We ran RPBE + transition-state theory with r²SCAN vibrations on the Si vacancy on Ni/Si-terminated fluorite NiSi2(331) (ideal cut, lowest-energy termination) (remark: the same calculation in r2SCAN missed its lab check on pure metals' adatoms; which defect holds an off-stoichiometry is unsure; this ideal face wouldn't be stable in equilibrium) and found that its log₁₀ δD (surface mass transport, cm³/s, 100 °C, along [-110], stoichiometric) is -31.5, its log₁₀ δD (surface mass transport, cm³/s, 300 °C, along [-110], stoichiometric) is -23.5 and its log₁₀ δD (surface mass transport, cm³/s, 400 °C, along [-110], stoichiometric) is -21.4.